With TM, we obtain for Ni2CoMo(001) (Cmcm, orthorhombic) (8.3 Å film) a vacuum work function of 5.17 eV.
With r2SCAN+rVV10, we obtain for the (010) surface of PdNi2Ge2 (Pm) (12.9 Å film) a vacuum work function of 4.82 eV.
With AM05, we obtain for Y3PTe2(10-10) (P-3m1, trigonal) (10.7 Å film) a vacuum work function of 2.80 eV.
Calculations on a (110) film of TiIrO4 (about 9 Å thick ({100} on the underlying tetragonal axes), with S for the outermost O) with PBEsol yield a vacuum work function of 6.07 eV.
With TASK, we obtain for ZnRuZr2(110) (P4/mmm, tetragonal) (11.5 Å film) a vacuum work function of 3.74 eV.
Calculations on the (10-10) surface of Mg3Ir2CuIn3 (P-62m) (13.2 Å film) with PBEsol yield a vacuum work function of 4.18 eV.
Calculations on Sn3CuAu(110) (P-1, triclinic) (7.6 Å film) with HSEsol yield a vacuum work function of 4.25 eV.
Calculations on TiLiTe2(11-20) (P-3m1, trigonal) (9.7 Å film) with BEEF-vdW yield a vacuum work function of 4.67 eV.
With HSE06, we obtain for the (11-20) surface of SrGaSi (P-6m2) (10.4 Å film) a vacuum work function of 3.71 eV.
With PBEsol, we obtain for the (010) facet of samarium oxyfluoride (SmOF) (Pnma, orthorhombic) (7.4 Å film) a vacuum work function of 4.18 eV.
With MVS, we obtain for a slab model of the (101) surface of Au2SiTe4 (about 10 Å thick (on the ordered crystal's own axes), with Se for the outermost Te) a vacuum work function of 5.49 eV.
Calculations on CuLa3(100) (Pnma, orthorhombic) (10.5 Å film) with HISS yield a vacuum work function of 2.93 eV.
Calculations on the (11-20) surface of HfZrB4 (P6/mmm) (6.3 Å film) with PBEsol yield a vacuum work function of 4.18 eV.
With r2SCAN, we obtain for Ni3MnMg2(10-10) (P6_3/mmc, hexagonal) (4.2 Å film) a vacuum work function of 3.79 eV.
Calculations on CrMo3(110) (P4/mmm, tetragonal) (8.7 Å film) with r2SCAN yield a vacuum work function of 4.60 eV.
With HSE06, we obtain for AuZr8(100) (I4/mmm, tetragonal) (14.3 Å film) a vacuum work function of 3.38 eV.
With WC, we obtain for PdRhLa4(101) (P4/mcc, tetragonal) (9.5 Å film) a vacuum work function of 1.96 eV.
Calculations on Ag2Pd6B(111) (Fm-3m, cubic) (9.3 Å film) with r2SCAN yield a vacuum work function of 4.81 eV.
With v2-sregTM, we obtain for GaMg2(10-10) (P-62m, hexagonal) (20.1 Å film) (remark: doubtful) a vacuum work function of 3.89 eV.
With r2SCAN+D3(BJ), we obtain for the (11-20) surface of Nb3PdS6 (R-3) (8.7 Å film) a vacuum work function of 5.36 eV.
Calculations on the (10-11) surface of Cu6Zn (R-3) (12.7 Å film) with PBEsol yield a vacuum work function of 4.44 eV.
Calculations on the (100) surface of MgPdGa (I4mm) (4.9 Å film) with r2SCAN yield a vacuum work function of 4.05 eV.
With mBEEF, we obtain for the (110) surface of Ti2MoAu (P4/mmm) (6.8 Å film) a vacuum work function of 4.37 eV.
Calculations on a P-for-S substitution (next to 2 Hf and 1 Sb) in a sheet of HfSbS4 (1 in 24) with r2SCAN+SOC yield a vacuum work function of 6.01 eV.
With BEEF-vdW, we obtain for a (001) film of Ag4Cu (about 11 Å thick ({103} on the underlying tetragonal axes), with Pd for the outermost Ag) a vacuum work function of 4.97 eV.
With PBEsol, we obtain for In3NiRh2Mg3(10-10) (P-62m, hexagonal) (6.5 Å film) a vacuum work function of 4.17 eV.
Calculations on Al4Pd5Ta(101) (P4/mmm, tetragonal) (5.8 Å film) with HSE12s (remark: doubtful: the k-mesh, or the interpolation on it, may be too coarse) yield a vacuum work function of 4.24 eV.
Calculations on a 2D form of Nb2ZrTe6 (C2/m, monoclinic) (2 layers) with r2SCAN+rVV10 yield a vacuum work function of 4.93 eV.
Calculations on a slab model of the (100) surface of In3Zr (about 11 Å thick, with Pb for the outermost In) with WC yield a vacuum work function of 3.84 eV.
With PBEsol, we obtain for USiSe(100) (I4/mmm, tetragonal) (7.7 Å film) a vacuum work function of 4.03 eV.
Calculations on the (100) surface of BaPd2SnSb (P4/nmm) (4.7 Å film) with MS-PBEl yield a vacuum work function of 3.51 eV.
With PBEsol, we obtain for NiRuCaSi2(100) (I-4m2, tetragonal) (5.9 Å film) a vacuum work function of 4.25 eV.